DFT results

Crystal	System	Functional	Remark	Bond length F-Ti (to the surface) [Å]	Height above the adsorbate-free surface's top heavy atom [Å]
TiN(111) covered by 2/3 ML O + 1/3 ML OH, both on the N sites that continue the bulk lattice	F atom (bonded to Ti of the surface; one of 2 alike) of reacted SF6 (split into F4S (with no bond to the surface) and 2 × F (on Ti)), coverage = 1.08/nm2	r2SCAN+rVV10	an idealized termination; other products may be lower	1.81	2.4